Computed values

TM run on AlAg₂Ba₂ (Immm, orthorhombic) finished: theoretical band gap = 0.00 eV
SG4 run on W3Ta2Mo7 (Immm) finished: ΔE_f = -0.10 eV per atom